Computed values

With r²SCAN, we obtain for the (100) face of MgBeZn2O4 (I-42m, no. 121) (11.0 Å film) a mean distance to the closest neighbouring atom of 1.766 Å, a film thickness measured between the outermost atomic centers of 10.57 Å and a minimum distance between any two atoms of 1.592 Å.
With r²SCAN, we obtain for the (100) face of NbIr (Pmma, no. 51) (20.5 Å film) a mean distance to the closest neighbouring atom of 2.714 Å, a film thickness measured between the outermost atomic centers of 18.50 Å and a minimum distance between any two atoms of 2.658 Å.
With HSE, we obtain for the (11-20) face of LiBaInCl6 (P312, no. 149) (9.9 Å film) a mean distance to the closest neighbouring atom of 2.492 Å, a film thickness measured between the outermost atomic centers of 9.274 Å and a minimum distance between any two atoms of 2.272 Å.
With r²SCAN, we obtain for the (100) surface of CaZn3Al (I4mm) (6.2 Å film) a mean distance to the closest neighbouring atom of 2.627 Å, a film thickness measured between the outermost atomic centers of 4.789 Å and a minimum distance between any two atoms of 2.431 Å.
Calculations on a (11-20) thin film of Rb2YScS4 (about 8 Å thick, with Na for the outermost Rb) with GGA-PBEsol yield a mean distance to the closest neighbouring atom of 2.617 Å, a separation of the outermost nuclei along the surface normal of 7.327 Å and a nearest-neighbour separation between a substitutional atom and the host film of 2.692 Å.
Calculations on the (001) face of Ba3Sr (Cmcm, no. 63) (3.4 Å film) with r²SCAN yield a mean distance to the closest neighbouring atom of 4.325 Å, a film thickness measured between the outermost atomic centers of 0.000 Å and a minimum distance between any two atoms of 4.325 Å.
With r²SCAN, we obtain for the (11-20) surface of Ca2Ni3CuSi2 (P3m1) (4.0 Å film) a mean distance to the closest neighbouring atom of 2.364 Å, a film thickness measured between the outermost atomic centers of 2.222 Å and a minimum distance between any two atoms of 2.183 Å.
Calculations on a sheet of MoVPt2Se8 (P2) (1 layer) with r2SCAN+rVV10 (remark: doubtful) yield a mean distance to the closest neighbouring atom of 2.457 Å, a separation of the outermost nuclei along the surface normal of 3.340 Å, a unit cell dimension a of 6.185 Å and a cell length b of 6.896 Å.
Calculations on the (010) face of MnCoGe (Pnma, no. 62) (3.7 Å film) with r²SCAN yield a mean distance to the closest neighbouring atom of 2.525 Å, a film thickness measured between the outermost atomic centers of 2.415 Å and a minimum distance between any two atoms of 2.522 Å.
With r²SCAN, we obtain for the (100) face of Ni7Al (I4/mmm, no. 139) (5.2 Å film) a mean distance to the closest neighbouring atom of 2.428 Å, a film thickness measured between the outermost atomic centers of 3.618 Å and a minimum distance between any two atoms of 2.410 Å.
Calculations on the (110) face of CsCl-type VRu (6.3 Å film) with r²SCAN yield a mean distance to the closest neighbouring atom of 2.528 Å, a film thickness measured between the outermost atomic centers of 4.360 Å and a minimum distance between any two atoms of 2.464 Å.
With HSE, we obtain for the (010) face of BaCuBiTe3 (P2_1/m, no. 11) (13.2 Å film) a mean distance to the closest neighbouring atom of 2.886 Å, a film thickness measured between the outermost atomic centers of 11.77 Å and a minimum distance between any two atoms of 2.569 Å.
With r²SCAN, we obtain for the (001) face of LaZrCu (Cmcm, no. 63) (12.3 Å film) a mean distance to the closest neighbouring atom of 2.820 Å, a film thickness measured between the outermost atomic centers of 10.10 Å and a minimum distance between any two atoms of 2.703 Å.
Calculations on the (110) face of MnCo2Ga8 (Cmmm, no. 65) (6.4 Å film) with GGA-PBEsol yield a mean distance to the closest neighbouring atom of 2.379 Å, a film thickness measured between the outermost atomic centers of 5.022 Å and a minimum distance between any two atoms of 2.328 Å.
With r²SCAN, we obtain for the (11-20) face of In4GaAsSb4 (R3m, no. 160) (9.0 Å film) a mean distance to the closest neighbouring atom of 2.714 Å, a film thickness measured between the outermost atomic centers of 7.678 Å and a minimum distance between any two atoms of 2.619 Å.
Calculations on the (010) face of Ag2AsS3 (Imm2, no. 44) (5.7 Å film) with r²SCAN yield a mean distance to the closest neighbouring atom of 2.336 Å, a film thickness measured between the outermost atomic centers of 3.711 Å and a minimum distance between any two atoms of 2.205 Å.
Calculations on the (010) face of HfRh6Al5 (Cmmm, no. 65) (18.9 Å film) with r²SCAN yield a mean distance to the closest neighbouring atom of 2.572 Å, a film thickness measured between the outermost atomic centers of 17.23 Å and a minimum distance between any two atoms of 2.525 Å.
With r2SCAN+D3(BJ), we obtain for a nanosheet of InAlTe3 (R3m, no. 160) (2 layers) a mean distance to the closest neighbouring atom of 2.822 Å, a separation of the outermost nuclei along the surface normal of 16.85 Å and an average interlayer spacing of 10.06 Å.
With r²SCAN, we obtain for the (001) face of W4AlSe8 (F-43m, no. 216) (10.1 Å film) a mean distance to the closest neighbouring atom of 2.435 Å, a film thickness measured between the outermost atomic centers of 8.102 Å and a minimum distance between any two atoms of 2.403 Å.
Calculations on the (100) surface of HfFeNiSi2 (I-4m2) (7.4 Å film) with GGA-PBEsol yield a mean distance to the closest neighbouring atom of 2.326 Å, a film thickness measured between the outermost atomic centers of 5.885 Å and a minimum distance between any two atoms of 2.182 Å.
With r²SCAN, we obtain for the (110) surface of WO2 (Fm-3m) (8.6 Å film) a mean distance to the closest neighbouring atom of 2.060 Å, a film thickness measured between the outermost atomic centers of 7.111 Å and a minimum distance between any two atoms of 2.017 Å.
With HSE, we obtain for the (010) face of Cu2CdSiS3Se (Cm, no. 8) (11.6 Å film) a mean distance to the closest neighbouring atom of 2.231 Å, a film thickness measured between the outermost atomic centers of 11.62 Å and a minimum distance between any two atoms of 2.063 Å.
With r²SCAN, we obtain for the (101) face of Cu2P (P4/nmm, no. 129) (12.2 Å film) a mean distance to the closest neighbouring atom of 2.282 Å, a film thickness measured between the outermost atomic centers of 10.65 Å and a minimum distance between any two atoms of 2.227 Å.
Calculations on the (11-20) face of Y4CuZn2Ga (R-3m, no. 166) (7.4 Å film) with r²SCAN yield a mean distance to the closest neighbouring atom of 2.994 Å, a film thickness measured between the outermost atomic centers of 5.134 Å and a minimum distance between any two atoms of 2.789 Å.